Calculated properties

PBE+D3(BJ) predicts that WMo3S4Se4 in Cm (uniaxial strain ∥ [001]: +1.5%) has a longest W–X distance (X = first-shell neighbor) of 2.529 Å and a mean transverse strain ε_trans of -0.273 %.
r²SCAN+D3(BJ) gives W5S6Se4 in Cm (-1.6% isotropic strain within the (001) plane) a longest W–X distance (X = first-shell neighbor) of 2.541 Å and a strain component in the direction normal to (001) of 1.231 %.
PBE+D3(BJ) predicts that W4SeS7 in Cm (-1.6% isotropic strain within the (100) plane) has a longest W–X distance (X = first-shell neighbor) of 2.523 Å and a strain component in the direction normal to (100) of 0.540 %.
DFT-r2SCAN predicts that WGeO4 in Pnna has a longest W–X distance (X = first-shell neighbor) of 2.086 Å.
DFT-PBEsol predicts that WRu4Ir in Amm2 (-2.4% uniaxial strain along [100]) has a longest W–X distance (X = first-shell neighbor) of 2.784 Å and a mean transverse strain ε_trans of 0.682 %.
DFT-PBEsol predicts that W2MoGe3Si3 in Cm (-1.5% uniaxial strain along [001]) has a longest W–X distance (X = first-shell neighbor) of 2.713 Å and a mean transverse strain ε_trans of 0.227 %.
DFT-PBEsol gives double perovskite Sr2ZnWO6 in P2_1/c (uniaxial strain ∥ [010]: +1.5%) a longest W–X distance (X = first-shell neighbor) of 1.932 Å and a mean transverse strain ε_trans of -0.442 %.
DFT-PBE predicts that WMoO6 in Pmm2 (at 5 GPa) has a longest W–X distance (X = first-shell neighbor) of 1.900 Å and a relative volume variation of -3.686 %.
rev-vdW-DF2 predicts that TiMo2WTe8 in Pmm2 has a longest W–X distance (X = first-shell neighbor) of 2.744 Å.
DFT-PBEsol gives W2MoO9 in Cmmm (uniaxial strain ∥ [010]: -2.4%) a longest W–X distance (X = first-shell neighbor) of 1.916 Å and a mean transverse strain ε_trans of 0.339 %.
DFT-PBE gives TiWO4 in Cmmm (+2.4% biaxial strain in the (001) plane) a longest W–X distance (X = first-shell neighbor) of 2.034 Å and a strain component in the direction normal to (001) of -1.809 %.
DFT-r2SCAN predicts that Nb4W3Mo in Pm (-4.5% isotropic strain within the (001) plane) has a longest W–X distance (X = first-shell neighbor) of 2.995 Å and a strain component in the direction normal to (001) of 6.144 %.
PBE+D3(BJ) gives NbWSn2S8 in Cm (uniaxial strain ∥ [100]: +2%) a longest W–X distance (X = first-shell neighbor) of 2.439 Å and a mean transverse strain ε_trans of -0.388 %.
DFT-r2SCAN predicts that Nb3WO8 in Cmmm (under 9 GPa) has a longest W–X distance (X = first-shell neighbor) of 2.017 Å and a relative volume variation of -3.187 %.
r²SCAN+D3(BJ) predicts that TaWMo2Se8 in Pmm2 (+0.75% isotropic strain within the (010) plane) has a longest W–X distance (X = first-shell neighbor) of 2.547 Å and a strain component in the direction normal to (010) of -0.292 %.
PBE+D3(BJ) gives WMo2S6 in Cm (+1.5% biaxial strain in the (001) plane) a longest W–X distance (X = first-shell neighbor) of 2.411 Å and a strain component in the direction normal to (001) of -0.784 %.